compound; space group; case; theory; remark; result
NiCp(NO) adsorbed on Al/Ni-terminated NiAl(110) precovered with 3.0 (Cp) per nm²; -; lateral cell area: 1.64 nm²; rev-vdW-DF2; this method missed its lab check on clean surfaces; binding energy to the surface (negative if bound) -1.58 eV
a-InGaZnO (In:Ga:Zn = 1:2:1); -; "Ga atom (with a share of the trapped electrons; neighbours O at 1.85, 1.95 and 1.95 Å; nearest metal Ga at 2.46 Å; 6.24 Å from the defect) at interstitial H (charge -1; as a hydroxyl; nearest metals In at 2.7 Å, In at 2.9 Å, Ga at 3.1 Å, Ga at 3.2 Å and In at 3.2 Å)"; r2SCAN ΔSCF; "not checked against measurements; a learned potential made the glass; metals trap two of the electrons, and in HSE06 such forms are almost never as stable as charge +1; includes a lasting rearrangement of the glass; without the cell's charged background, about 0.2 eV higher per unit of positive charge"; Ga 2p binding energy relative to the average for gallium in the defect-free film -0.48 eV
a-GaZnO (Ga:Zn = 1:5); -; "O atom (bonded to 4 Zn; 3.00 Å from the defect) at an O vacancy (charge 0; the missing O was bonded to 4 Zn; nearest metals Zn at 1.5 Å, Zn at 1.8 Å, Zn at 1.9 Å, Zn at 2.5 Å and Zn at 3.3 Å)"; r2SCAN meta-GGA; "such values missed their lab check; a learned potential made the glass"; "electric quadrupole coupling constant C_Q of the O-17 nucleus -2.10 MHz; asymmetry parameter η of the electric field gradient tensor 0.77"
monoclinic Ga2O3; -; lithium-zinc pair (Li_i–Zn_Ga), charge-state-specific ground-state geometry; r2SCAN meta-GGA; "its two charges lie on unlike sites or axes; one charge would lose its carrier to a band; not checked against measurements"; "ε(+/0) − Ev -0.08 eV; ∂(ε(+1/0) − E_VBM)/∂P 2 meV/GPa; linear pressure coefficient of E_CBM − ε(+1/0) 44 meV/GPa"
otherwise H-terminated Ge0.875Sn0.125(001)-(2×1), coherently strained to Ge (−1.9% strain); -; reaction Si2H6(g) → SiH3* + SiH3* (dissociative adsorption) at the two atoms of one dimer (bare Ge and bare Ge), lateral cell area of 2.56 nm²; transition-state theory on r2SCAN+rVV10; "this method missed its lab check on barriers; one random arrangement of the alloy"; "lg(r/s⁻¹) per free surface site, gas → TS, 1 Torr, 300 °C 1.1; lg(r/s⁻¹) per free surface site, gas → TS, 1 Torr, 400 °C 1.2; lg(r/s⁻¹) per free surface site, gas → TS, 1 Torr, 500 °C 1.2; lg(k/s⁻¹), adsorbed state → TS, at 300 °C 8.1; lg(k/s⁻¹), adsorbed state → TS, at 400 °C 8.6; lg(k/s⁻¹), adsorbed state → TS, at 500 °C 9.0"
reaction Sc(Me-amd)Cp2* → Sc(Me-amd)(Cp)* + (Cp)* on Sc/Si-terminated ScSi(010) (axes c < a < b); -; Me-amd: N,N'-dimethylacetamidinate; harmonic transition-state theory on RPBE//rev-vdW-DF2; -; "log₁₀(k_−1/s⁻¹), reverse step, per site with θ = 1 for each reacting adsorbate, T = 300 °C 1.0; log10 of the fraction of gas-phase collisions with the surface that lead to reaction at 300 °C -9.5"
gaseous InMe(NMe2)2; -; name: bis(dimethylamido)(methyl)indium; G0W0@ωB97X-D3(BJ)//ωB97X-D3(BJ); -; BE of occupied level 1 (levels counted from the highest, degeneracies grouped) 7.6 eV
Al(C2H5)3* ⟶ Al(C2H5)2* + C2H5* on Al/Sc-terminated Al3Sc(111) with an I areal density of 5.2 atoms per nm²; -; lateral cell area: 1.16 nm²; optB88-vdW//rev-vdW-DF2; "the same calculation in rev-vdW-DF2 missed its lab check on clean surfaces' barriers; the saddle has no imaginary mode on a rigid slab; any barrier to entering the layer is left out"; apparent activation energy relative to the gas-phase reactant -0.47 eV
4H-SiC; -; silicon-arsenic pair (Si_C–As_Si), 4H polytype, charge 0, spin 1/2, on the hexagonal site of C and the quasi-cubic site of Si, about Cs symmetry, nucleus: C with 4 Si at 1.89 Å, 3.56 Å from the atom with the most spin, mean of 2 alike; r2SCAN on HSE06 geometries; this charge is never the stable one; local spin population from Voronoi analysis 0.006 electrons
the gas-phase ligand exchange MoCp(CO)2(NO) + Al(CH3)3 → Mo(CH3)(CO)2(NO) + Al(CH3)2Cp; -; -; transition-state theory with Eckart tunneling on PW6B95-D3(BJ)//ωB97X-D3(BJ) (ωB97X-V for some structures); not checked against measurements; "log₁₀ of the second-order rate constant (cm³ molecule⁻¹ s⁻¹) in the infinite-pressure limit at 100 °C -42.1; log₁₀ of the second-order rate constant (cm³ molecule⁻¹ s⁻¹) in the infinite-pressure limit at 200 °C -36.5; log₁₀ of the second-order rate constant (cm³ molecule⁻¹ s⁻¹) in the infinite-pressure limit at 300 °C -32.8; log₁₀ of the second-order rate constant (cm³ molecule⁻¹ s⁻¹) in the infinite-pressure limit at 400 °C -30.1"
one H dopant at a first-layer Rh lattice site of the Rh(100) slab; -; vacancy formation included, H at the side of the vacancy; rev-vdW-DF2; "this method missed its lab check on pure metals; metastable, as the impurity lies lower away from the site"; "E_f(H_Rh) with μ_H = ½ E(H2, g) and μ_Rh from bulk Rh 0.56 eV; seg. energy (ref. like site at depth 3.7 Å, negative favors this site) -1.31 eV"
(111)-oriented polar orthorhombic HfO2 (space group Pca2_1) between short-circuited (0001)-oriented ruthenium electrodes; -; 6 cation planes thick, hcp Ru strained to fit the film, abrupt single-domain model, polarization counted from cubic fluorite, polarized from bottom to top, with one O vacancy just under cation plane 2 from the bottom (by its place in the cubic fluorite), on a site that is threefold in the bulk, one per 45 Å², neutral cell, planes counted from the interface that the polarization points away from; r2SCAN+rVV10; "not checked against measurements; the defect may be spread over several sites"; "plane-resolved DOS at E = EF in cation plane no. 1 0.17 per eV per cation; plane-resolved DOS at E = EF in cation plane no. 2 0.0074 per eV per cation; plane-resolved DOS at E = EF in cation plane no. 3 0.00028 per eV per cation; plane-resolved DOS at E = EF in cation plane no. 4 0.00037 per eV per cation; plane-resolved DOS at E = EF in cation plane no. 5 0.0068 per eV per cation; plane-resolved DOS at E = EF in cation plane no. 6 0.14 per eV per cation"
Si0.5Ge0.5(100)-(2×1), with one H on each dimer atom; -; etch step Cl2(g) → Cl (on a further Ge) + Cl (on a further Si), with the surface's Ge-Si parted (the first reaction of Cl2 near the Si-Ge dimer bond of (*GeH)(*Si)2SiH), at a site with one Si that starts bonded to H at 1.49, Si at 2.35, Si at 2.36 and Ge at 2.46 Å, 1.22 nm² cell; transition-state theory on rev-vdW-DF2//r2SCAN+rVV10; "r2SCAN+rVV10 missed its lab check on barriers; a lower path may exist; another bond may react more easily; one random arrangement of the alloy"; "common logarithm of the rate in s⁻¹ per empty site for crossing the barrier from the gas at 1 Torr and 25 °C 3.5; common logarithm of the rate in s⁻¹ per empty site for crossing the barrier from the gas at 1 Torr and 250 °C 3.0; common logarithm of the rate in s⁻¹ per empty site for crossing the barrier from the gas at 1 Torr and 600 °C 2.8; log₁₀[k(25 °C)/s⁻¹] for reaction from the adsorbed complex 9.3; log₁₀[k(250 °C)/s⁻¹] for reaction from the adsorbed complex 10.3; log₁₀[k(600 °C)/s⁻¹] for reaction from the adsorbed complex 10.9"
bare RuO2(110); -; "etch step *OH + *OH → *O + H2O(g) (H2O forming from OH and a neighbouring OH; once the site has reacted with 2 HBr), 1.18 nm² cell"; rev-vdW-DF2//r2SCAN+rVV10; "not checked against measurements; a better way to the gas may need less; its electronic state is in doubt; r2SCAN+rVV10's magnetism here may be an artefact"; energy change on desorption of the gaseous product 1.82 eV
sublimation 1/2 Hf2(C7H17N2O)2(OiPr)6(s) → HfC16H38N2O4(g) (C7H17N2O has SMILES CN(C)CC([O-])CN(C)C); -; molecular crystal, C2/c, Z = 4 per primitive cell, hypothetical packing taken from the Zr analogue, ordered model of a disordered structure; r2SCAN-D4//rev-vdW-DF2; the same calculation in rev-vdW-DF2 missed its lab check on differences between like compounds; "magnitude of the static lattice energy (vibrations neglected) 165.7 kJ/mol; ΔH_sub(298 K) estimated as ΔE_static − 2RT 160.7 kJ/mol"
Ge_2O≡Ge dangling bond near the Ge(001)/GeO2 interface; -; 0.9 Å into the Ge from interface 1, total charge -1, reaction: Ge-H → H in one of that atom's back bonds; r2SCAN + harmonic transition-state theory; "one path at one site in one model; a carrier stays in the bands, so the reacting atoms have another charge; only H's modes are counted; no tunnelling; not checked against measurements"; "factor by which the forward reaction is faster with hydrogen than with deuterium at 125 °C 1.8; factor by which the forward reaction is faster with hydrogen than with deuterium at 400 °C 1.6; hydrogen/deuterium rate ratio of the back reaction at 125 °C 1.3; hydrogen/deuterium rate ratio of the back reaction at 400 °C 1.4"
InP; #216; Cu_i at the In-terminated core of the Lomer dislocation, Burgers vector 1/2⟨110⟩, line along ⟨110⟩, glide plane (001), core structure: 5/7 ring, one defect per 16.7 Å of line; HSE06 on r2SCAN geometries; "not checked against measurements; the crystal between the cell's cores is strongly sheared"; "lowest-formation-energy charge state in the dislocation core, EF at midgap 1 e; lowest-formation-energy charge state in the bulk crystal, EF at midgap 1 e"
bare hexagonal La2O3(0001); -; reacted H2O2 (split into 2 × OH (on La)), coverage 0.83 per nm²; r2SCAN on r2SCAN+rVV10 geometries; other products may be lower; adsorbate-induced vacuum level shift relative to the adsorbate-free surface -0.11 eV
β-Si3N4; -; vacancy-oxygen pair (V_N–O_N), 3-fold Si-coordinated N site (mean distance 1.73 Å) and 3-fold Si-coordinated N site (mean distance 1.74 Å), total magnetic moment 0 μB for q = +2 and 1 μB for q = +1, metastable configuration for q = +1; HISS; "one charge is never the lowest (negative U); the pair isn't bound at some charges; such values missed their lab check"; "Franck–Condon shift dFC in charge state +2, from the geometry of charge state +1 1.00 eV; SHR in charge state +2, from the geometry of charge state +1 20; ħω_eff, charge state q = +2, along the +2/+1 configuration coordinate 44 meV; Franck–Condon shift dFC in charge state +1, from the geometry of charge state +2 0.99 eV; SHR in charge state +1, from the geometry of charge state +2 20; ħω_eff, charge state q = +1, along the +2/+1 configuration coordinate 42 meV"
sinoite (Si2N2O); -; nitrogen-nitrogen pair (N_O–N_O), charge-state-specific ground-state geometry; HSE06 hybrid DFT; not checked against measurements; "minimum principal component of the elastic dipole tensor for q = 0 (positive = expansive) 3.4 eV; second-largest principal component of the elastic dipole tensor for charge state 0 (positive if the defect expands the lattice) 5.5 eV; maximum eigenvalue of the elastic dipole tensor Pij for q = 0 (positive = expansive) 12.5 eV"
NbB2; P6/mmm; Y migration by the vacancy mechanism, on Nb's site, paired with a vacancy of Nb; RPBE on r2SCAN geometries; "not checked against measurements; activation energies built on it missed their lab check"; "migration barrier within the (001) plane 5.86 eV; upper-bound activation energy for migration in three dimensions 9.42 eV; E_saddle,max (solute hops) − E_min (solute–vacancy pair) 5.18 eV"
gaseous MnCp(CO)(CNMe); -; name: carbonyl(cyclopentadienyl)(methyl isocyanide)manganese; r2SCAN-D4//ωB97X-D3(BJ); "the singlet is spin-contaminated, so the true gap may differ much; a ground state's spin is unsure"; singlet–triplet electronic energy gap (ES − ET) 0.23 eV
monoclinic ZrO2; P21/c; Ge on Zr's site next to Y on Zr's site, charge 0, spin 1/2, about C1 symmetry, nucleus: O with 3 Zr at 2.05 to 2.17 Å, 2.74 Å from the atom with the most spin; DD-PBE0 on HSE06 geometries; a lower, rearranged state exists; "isotropic hyperfine interaction with the oxygen-17 nucleus -2.65 MHz; ¹⁷O anisotropic hfi parameter (A∥ − a)/2 -3.25 MHz; ¹⁷O quadrupole coupling constant -0.60 MHz; local spin population from Voronoi analysis 0.018 electrons"
Si; -; boron-aluminum pair (B_Si–Al_Si), net magnetization 0 μB (q = 0), 1 μB (q = -1); DD-r2SCAN; "from an extrapolated curve; such barriers missed their lab check, and real ones can be far lower"; classical e⁻ capture barrier (CCD curve crossing, q_initial = 0) 2.22 eV